DFT results

Within HSE06, the hexagonal V-Cu compound VCu2 (10-10) surface (P6/mmm) (thickness t = 17.9 Å) (remark: doubtful) is found to have a work function of 5.06 eV.